Calculated properties

Au1 Ba2 Sb1 (P4/mmm); PET-OMat-S (machine-learned potential); incompressibility 30 GPa
Ca1 O7 Si2 Sn1 (C2); GGA-PBEsol; incompressibility 141 GPa
Al1 Ni1 P1 (F-43m); HISS; incompressibility 165 GPa
SnHg6S3Te4 (Cm); PET-MAD-S 1.6 (machine-learned potential); incompressibility 18 GPa
Ag1 Au1 Ba1 S2 (Cmme); GGA-PBEsol; incompressibility 62 GPa
H2 Lu2 Se1 Te1 (P-6m2), 1 + 1 superlattice; PET-OMat-S (machine-learned potential); incompressibility 71 GPa
CaZrSiGeO7 (P1); rigid-ion Morse (force field); incompressibility 155 GPa
BaSrZn2SiGe (P3m1); PET-MAD-S 1.6 (machine-learned potential); incompressibility 50 GPa
Cd4ZnS3Se2 (R3m); PET-OMAD-S (machine-learned potential); incompressibility 58 GPa
As1 Ge1 Ti1 (I4mm); HSE; incompressibility 120 GPa
Cu1 Ir3 Y2 (R-3m); GGA-PBEsol; incompressibility 188 GPa
VPd2Zn (P4/mmm); GGA-PBEsol; incompressibility 191 GPa
Na1 Rh1 Te2 (R3m); PET-OMat-S (machine-learned potential); incompressibility 38 GPa
Al1 Ba3 O5 (I4/mcm); MACE-MPA-0 (machine-learned potential); incompressibility 67 GPa
Ca1 P2 Ru2 Sr1 (Imma); GGA-PBEsol; incompressibility 42 GPa
MnCuP4 (P2/m); HSE; incompressibility 152 GPa
Ba3 Bi2 (R-3); GGA-PBEsol; incompressibility 25 GPa
Br2 Cl1 Cs2 I3 S1 (Fmm2); GGA-PBEsol; incompressibility 11 GPa
BaScTe2F (P4/mmm); PET-MAD-S 1.6 (machine-learned potential); incompressibility 53 GPa
Al1 As4 B1 Ga2 (I-42m); PET-OMAD-S (machine-learned potential); incompressibility 77 GPa
Ag2 Ca1 Te2 (P-3m1); vdW-DF3-opt2; incompressibility 48 GPa
Hg1 La1 Si1 (I41md); HSE; incompressibility 80 GPa
Ir3 Ru1 Sc6 Tl2 (I4mm); PET-OMat-S (machine-learned potential); incompressibility 94 GPa
As1 S1 Sn2 (R-3m); MACE-MPA-0 (machine-learned potential); incompressibility 55 GPa
Ge1 Pb1 Si2 Sn4 (I-4); PET-OMat-S (machine-learned potential); incompressibility 43 GPa
Na2BiInS4 (P2/m); GGA-PBEsol; incompressibility 46 GPa
Ag1 In1 Pt1 Sc1 (F-43m); MACE-MPA-0 (machine-learned potential); incompressibility 104 GPa
Ge2 O6 Ti1 (P-31m); SevenNet-0 (machine-learned potential); incompressibility 200 GPa
Hf1 Mg3 Ni6 Zr2 (Immm); GGA-PBEsol; incompressibility 134 GPa
Co4 Ni5 (I4/mmm); GGA-PBEsol; incompressibility 237 GPa
YScCO (P63mc); GGA-PBEsol; incompressibility 142 GPa
H6 K2 Na1 Rh1 (P-3m1); BLYP; incompressibility 13 GPa